First-principles data

FeTaO4 (space group I41md), transition: Néel / r²SCAN+U fit to orders, Monte Carlo / antiferromagnetic ordering temperature T_N by total-energy mapping 171 K; vs experiment: FeTaO4 (P42/mnm): Néel temperature 180 K
Li2Mg(CO3)2 (space group P-1) / HSE06 / calculated direct gap E_g^dir 7.55 eV
BaH3BO4 (space group R3) / r²SCAN+rVV10 / G 23 GPa / elastic modulus (E) 62 GPa
KMn2FeS4 (space group P2/c) / r2SCAN / mean atomic volume 25.9 Å³ per atom
Sr4Mn2Ga2O11 (space group Cmmm) / r2SCAN / heat of formation -2.52 eV/atom
Rb2W3Mo3S6 (space group P-6) / r²SCAN+rVV10 / ρ 6.51 g cm⁻³ / energy above the convex hull of competing phases 29 meV atom⁻¹ / cohesive energy (E_coh) 5.36 eV/atom
TlAgPb2F6 (space group P-3m1) / PBEsol / net magnetic moment μ 0.00 μB/atom
Zr2Ni6Zn (space group C2/m) / r2SCAN / calculated VBM–CBM gap 0.00 eV
NaMnCd3P3 (space group R3m) / r²SCAN+rVV10 / calculated VBM–CBM gap 0.09 eV
AgCo3CrSe5 (space group Pm) / r2SCAN / heat of formation -0.39 eV/atom
bromide of Millon's base (space group P6_3/mmc) / r²SCAN+rVV10 / heat of formation 0.13 eV/atom; vs experiment: Hg2NBr (phase not stated): formation enthalpy 15 kcal/mol
KScO2 (space group I-42d) / r2SCAN / heat of formation -2.94 eV/atom